Computed values

Q: What does DFT-r2SCAN give for an O atom (bonded to 1 In and 2 Ga; 3.70 Å from the defect) at an O vacancy (charge +2; the missing O was bonded to 3 In; nearest metals In at 2.3 Å, In at 2.5 Å, In at 2.7 Å, In at 3.2 Å and Ga at 3.5 Å) in melt-quenched amorphous InGaZnO4 (quench rate 270 K/ps) (remark: not checked against measurements; a learned potential made the glass; without the cell's charged background, about 0.2 eV higher per unit of positive charge; with the core hole its sign may differ)?
A: The initial-state O 1s binding energy relative to the average for oxygen in the defect-free film is 0.37 eV and the initial-state oxygen 1s core-electron binding energy minus that of the same atom without the defect is -0.31 eV.